Computed values

AlFeMgO4 (space group Imma, No. 74), point defect N_O (next to 2 Al, 1 Fe and 1 Mg), 1-in-16 replacement
functional: TASK
net spin magnetization integrated over the cell: 1 μ_B
largest local spin magnetic moment μ_spin: 4.181 μ_B

BiPd12Sn3 (space group P4/mmm, No. 123), neutral point defect Pd_i, pure-element reservoirs, 32-atom supercell
functional: r2SCAN+SOC
remark: doubtful: it includes the strain energy of another functional's geometry
defect formation enthalpy ΔHf: 3.6 eV

Al7P4Sb3 (space group R3, No. 146), neutral point defect V_Sb, pure-element reservoirs, 42-atom supercell
functional: MS-B86bl
remark: doubtful: it includes the strain energy of another functional's geometry
defect formation enthalpy ΔHf: 3.4 eV

Br4CsCu2Li (space group I222, No. 23), (0 0 1) slab, slab thickness = 13.5 Å
functional: PET-OMat-S+D3(BJ) (machine-learned potential)
surface formation energy: 0.2 J/m2

CoGe2IrLa (space group I-4m2, No. 119), (1 0 0) slab, slab thickness = 8.2 Å
functional: GAM
electronic DOS in a window of about ±0.2 eV centered on the Fermi energy: 0.691 states/eV per atom

CoNi3 (space group R-3m, No. 166), (11-20) slab, slab thickness = 4.9 Å
functional: GGA-PBEsol
surface formation energy: 2.8 J/m2

Bi2SSc2Sr2 (space group I4/mmm, No. 139), (1 0 0) slab, slab thickness = 9.7 Å
functional: LDA
E_vac − EF: 2.4 eV

Ag4CuLa5 (space group P4/mmm, No. 123), (1 1 0) slab, slab thickness = 10.4 Å
functional: r2SCAN+rVV10
calculated bandgap energy: 0.0 eV

MoSi2-type AlAu2, (1 0 1) slab, slab thickness = 9.3 Å
functional: GGA-PBEsol
electronic DOS in a window of about ±0.2 eV centered on the Fermi energy: 0.304 states/eV per atom

YC3O6H3 (space group R3m, No. 160), neutral point defect V_H, 26 atoms per supercell
functional: HSE
average outward relaxation of the first-neighbor shell around the defect: 0.034 Å
displacement d_max of the most displaced host atom: 0.083 Å

Pb5SSe2Te2 (space group Imm2, No. 44)
functional: BLYP
remark: doubtful: the cell and its end members may not have kept one structure
enthalpy of mixing ΔH_mix from the Immm end members Pb5SSe4 and Pb5STe4: 11.05 meV atom⁻¹

Ge4Pd5Pt4 (space group P-1, No. 2), neutral point defect V_Pt, pure-element reservoirs, 26-atom supercell
functional: vdW-DF3-opt1
remark: doubtful: it includes the strain energy of another functional's geometry
defect formation enthalpy ΔHf: 0.8 eV

FePt (space group Pmma, No. 51), neutral point defect V_Pt, 32 atoms per supercell
functional: r²SCAN
electronic DOS in a window of about ±0.4 eV centered on the Fermi energy: 0.728 states/eV per atom
net spin magnetization integrated over the cell: 0.020 μ_B
largest local spin magnetic moment μ_spin: 3.293 μ_B

GaIn3P2Sb2 (space group Pm, No. 6), neutral point defect V_In (site 1 of 3), 32 atoms per supercell
functional: r²SCAN
average outward relaxation of the first-neighbor shell around the defect: -0.667 Å
displacement d_max of the most displaced host atom: 2.482 Å

Sc3Rh2Al (space group P4/mmm)
functional: HISS
calculated bandgap energy: 0.0 eV

Ti4MnRh3 (space group P4/mmm)
functional: GGA-PBEsol
calculated bandgap energy: 0.0 eV

Ca2Mn2O8V (space group C2, No. 5)
functional: r²SCAN
largest local spin magnetic moment μ_spin: 2.715 μ_B
enthalpy of mixing ΔH_mix from the C2/m end members Ca2V3O8 and Ca2Mn3O8: -16.84 meV atom⁻¹

NbTiZn4 (space group F-43m, No. 216)
functional: r2SCAN+SOC
electronic DOS in a window of about ±0.4 eV centered on the Fermi energy: 0.933 states/eV per atom

NiPt2 (space group I4/mmm, No. 139), (1 0 0) slab, slab thickness = 8.1 Å
functional: r²SCAN
electronic DOS in a window of about ±0.2 eV centered on the Fermi energy: 0.904 states/eV per atom
DOS spin polarization near EF: -37.71 %
largest local spin magnetic moment μ_spin: 1.199 μ_B

C4NbSiTa2 (space group P3m1, No. 156), (11-20) slab, slab thickness = 6.6 Å
functional: HSE
calculated bandgap energy: 0.0 eV

MoRu2Ti3 (space group P4/mmm, No. 123)
functional: GGA-PBEsol
heat of formation: -0.5 eV per atom

FePd14Ta (space group P4/mmm, No. 123)
functional: r²SCAN
a-axis lattice constant: 5.561 Å
lattice constant c: 7.711 Å

CoIr3Ni2Y6Zn3 (space group Imm2, No. 44)
functional: SOGGA
electronic DOS in a window of about ±0.4 eV centered on the Fermi energy: 0.669 states/eV per atom

C15 Cr2Ti, substitutional vanadium impurity at the Cr site, 1-in-16 replacement
functional: HSE
substitution energy: -1.0 eV